{"compound": "B on Si's site with added H near the interface of pseudomorphic Si0.75Ge0.25 on Si(001)", "system": "7.6 Å into the Si0.75Ge0.25 from interface 1", "method": "DFT (r2SCAN)", "remark": "one site in one model; not checked against measurements", "Eb (>0 bound) vs. interstitial H at 8.3 Å in Si₀.₇₅Ge₀.₂₅, EF = E_VBM(Si₀.₇₅Ge₀.₂₅) [eV]": 0.85, "ΔEb (positive if bound) with respect to H_i 8.3 Å deep in the Si₀.₇₅Ge₀.₂₅, EF at midgap(Si₀.₇₅Ge₀.₂₅) [eV]": 0.78, "binding energy of H (positive for bound) referenced to the H interstitial 8.3 Å deep in Si₀.₇₅Ge₀.₂₅, EF at the conduction-band minimum of Si₀.₇₅Ge₀.₂₅ [eV]": 0.21}